Computed values

Sr3AsClBr2 in P4/mmm, No. 123; DFT (r2SCAN); static dielectric constant ε0 9.6
Rb2CuAuO4 in Amm2, No. 38; DFT-PBEsol (remark: doubtful); static dielectric constant ε0 6.6